{"formula": "unrelaxed (coherent) Si0.5Ge0.5(001)-(2×1) layer with the in-plane lattice of Si, −2.0% strain, H-terminated surface", "case": "reaction Si3H8(g) + H* → SiH3* + Si2H6(g) (exchange with a surface group; the molecule's Si atom gives one of its own H atoms to the leaving group, and takes the surface's) at a surface Si atom, surface supercell of 2.36 nm²", "xc": "r²SCAN+rVV10", "remark": "one random arrangement of the alloy", "R(Si-Si) in the transition-state geometry, new bond [angstrom]": 3.36, "TS bond distance Si-H, shorter of the two bonds formed in the reaction [angstrom]": 1.69, "distance between Si and H at the transition state, the longer of two bonds the reaction forms [angstrom]": 2.52, "transition-state interatomic distance of the Si–Si bond broken in the reaction [angstrom]": 2.68, "TS bond length of the shorter of the two Si–H bonds that are cleaved [angstrom]": 1.50, "TS bond length of the longer of the two Si–H bonds that are cleaved [angstrom]": 1.61}
{"formula": "tetragonal rutile SnO2", "case": "Ni at the Sn position (Ni_Sn)", "xc": "DD-RSH-CAM", "remark": "this method missed its lab check on levels", "0–0 transition energy for hole capture starting from charge state -2 [eV]": 2.76, "reorganisation energy λ for hole capture by a centre of charge -2 [eV]": 0.84, "average phonon energy for hole capture in charge state -2 [meV]": 76, "lower limit of the Huang-Rhys parameter for hole capture at q = -2": 11.0, "classical activation barrier to radiationless hole capture at a centre of charge -2 [eV]": 1.10, "peak photon energy emitted if hole capture by the -2 charge state is radiative [eV]": 1.92}